DFT results

Crystal  Space group  System  Method  Remark  on-site IFC along the stiffest principal axis (rest of the lattice fixed) [eV/Å²]  on-site force constant along the intermediate principal axis (all other atoms fixed) [eV/Å²]  on-site force constant along the softest direction (all other atoms fixed) [eV/Å²]
4H-SiC  P63mc  interstitial N next to interstitial N, 4H polytype, charge -2, Cs symmetry, atom: the other of the defect's two N, with 1 C and 3 Si as neighbours  r²SCAN  further local modes may be missing  43.8  28.4  24.3
diamond cubic elemental silicon  Fd-3m, #227  nearest-neighbor N_i–Sb_Si pair, charge +1, Cs symmetry, atom: the defect's N, with 3 Si as neighbours  r²SCAN  -  32.7  25.2  3.65